Calculated properties

the gas-phase OA reaction Ir(hfac)(CO) + CH₃CH₂I ⟶ Ir(C₂H₅)(hfac)I(CO) (hfac: hexafluoroacetylacetonate) was studied in transition-state theory with Eckart tunneling on PW6B95-D3(BJ)//ωB97X-D3(BJ) (remark: the same calculation in ωB97M-V missed its lab check on rates; overstated, as the saddle lies below the reactants; may be far slower at low pressure; backside and radical paths weren't searched), where its decadic logarithm of the reaction rate constant in cm³ per molecule per second at 100 °C in the high-pressure limit equals -9.7, its decadic logarithm of the reaction rate constant in cm³ per molecule per second at 200 °C in the high-pressure limit equals -9.6, its decadic logarithm of the reaction rate constant in cm³ per molecule per second at 300 °C in the high-pressure limit equals -9.8 and its decadic logarithm of the reaction rate constant in cm³ per molecule per second at 400 °C in the high-pressure limit equals -10.3.